Calculated properties

Task: estimate the transition-state theory on r2SCAN+rVV10 (no better than guessing on published processes) result for the initial uptake of Hf(NO3)4 with no inhibitor on a-MoO$_3$ vs. a-SiO$_2$ substrate pair (the former modeling Mo native oxide with 4.1 OH/nm², the latter with 4.1 OH/nm²) (precursor at 10 Pa) (remark: this method missed its lab check on sticking probabilities; first steps on ideal surfaces, not a film's selectivity; one patch of a glass that a learned potential made; the limits are for a further step that takes 1 s or no time; the slab has a lower form; this approach missed its lab check on selectivity).
Answer: lower limit of log10 of the uptake rate on oxidised Mo over that on SiO2 (150 °C) 0.0 and upper limit of log10 of the uptake rate on oxidised Mo over that on SiO2 (150 °C) 1.8